First-principles data

Within hybrid DFT (HSE06), a (112̄0)-oriented surface of CsScMnBr₆ in P312 (3.4 Å thick film) is found to have a surface formation energy of 0.10 J/m2.